[PBEsol] tetragonal potassium azide: lowest Γ-point phonon frequency excluding acoustic modes (imaginary reported as negative) = 93.15 1/cm, mean high-frequency relative permittivity = 2.602, static refractive index n(0) averaged over directions = 1.613, extraordinary minus ordinary refractive index = -0.238 [lab value: electronic permittivity = 2.3, size of the birefringence = 0.14 (at 589 nm, approximate value)]